Calculated properties

compound, case, theory, remark, Ea from the adsorbed reactant [eV]
CH2C(O)CC(C)O(ads) → CHC(O)CC(C)O(ads) + H(ads) on the Mo(321) surface, -, rev-vdW-DF2, this method missed its lab check, 0.39
the reaction Ru(EtCp)(dmpd)* → Ru(dmpd)* + (EtCp)* on Ru(0001) precovered with 1.3 (EtCp) per nm², "1.59 nm² cell, dmpd: 2,4-dimethylpentadienyl", r2SCAN+rVV10//rev-vdW-DF2, the same calculation in rev-vdW-DF2 missed its lab check on clean surfaces' barriers; DFT didn't follow the whole path; the saddle is mainly another motion than the bond's breaking, 1.24
the reaction NH2* → NH* + H* on Ir(111), -, RPBE//rev-vdW-DF2, -, 1.13
reaction Rh(EtCp)* → Rh(cyclo[C(CHCH3)CHCHCHCH])* + H* on Rh(211), -, optB88-vdW//rev-vdW-DF2, the same calculation in rev-vdW-DF2 missed its lab check, 0.65